DFT results

orthorhombic Ga3GeMn8 in #38 by HISS → DOS near EF (about ±0.4 eV) 0.196 states/eV per atom, spin polarisation in the vicinity of the Fermi level 13.41 %, highest spin magnetic moment among all atomic sites 4.296 μB
monoclinic Hf2N6TiZr3 in #12, tantalum dopant on a hafnium site, site fraction 1/6 by r²SCAN → DOS near EF (about ±0.4 eV) 0.362 states/eV per atom
orthorhombic Ag2Br4Cd in #42 by r²SCAN → calculated band gap 2.07 eV
triclinic Au3La3Ni3SbSn5 in #1, near configuration by optB88-vdW → DOS near EF (about ±0.4 eV) 0.438 states/eV per atom
monoclinic Ge4Hf4Ni in #12, (110) surface, 10.4 Å thick layer by r²SCAN → avg. NN distance rNN 2.551 Å, slab thickness between the outermost nuclei 10.31 Å, closest atom–atom distance 2.350 Å
trigonal Al3As4B3Sb2 in #156, sulfur dopant on an arsenic site (site 2 of 4), site fraction 1/12 by mBEEF (remark: doubtful) → net spin magnetisation per cell 0.000 μB, highest spin magnetic moment among all atomic sites 0.000 μB
orthorhombic Cs2SbTl in #44, (010) surface, 9.4 Å thick layer by TASK → ionization potential (IP) 1.25 eV
Ca2Cr3O8 in C2/m, (110) surface, 15.3 Å film by HSE06 (remark: doubtful: the cells may be in different spin or electronic states, so their differences needn't come from the stated change) → electron affinity χ 4.31 eV
rhombohedral BiSc2Se in #160, (11-20) surface, 5.8 Å thick layer by r²SCAN → avg. NN distance rNN 2.719 Å, slab thickness between the outermost nuclei 4.768 Å, closest atom–atom distance 2.638 Å
rhombohedral Cl6Na2Zr in #148, sheet, 3L by HSE06+D3(BJ) → electron affinity χ 3.94 eV
Fe2Ru3Co4Ni in Pm by PBEsol+SOC → DOS near EF (about ±0.4 eV) 1.321 states/eV per atom, highest spin magnetic moment among all atomic sites 2.428 μB, highest atom-resolved orbital moment mL in absolute value 0.052 μB
tetragonal Ga5La4Y in #123, (110) surface, 7.8 Å thick layer by r²SCAN → DOS near EF (about ±0.2 eV) 1.036 states/eV per atom
monoclinic Ag7Cu2 in #12 by r²SCAN → DOS near EF (about ±0.4 eV) 0.270 states/eV per atom
orthorhombic InSr3Zn in #63 by PET-OMat-S (machine-learned potential) → average volume per atom 36.8 A^3/atom
Sc2Pd in Fd-3m, Lu substituting for Sc (14-fold site), 1 in 16 by LDA → calculated energy of the lowest unoccupied state relative to the highest occupied state 0.000 eV
thortveitite (O7Sc2Si2), lutetium dopant on a scandium site, site fraction 1/6 by SG4 → ΔE_sub -0.13 eV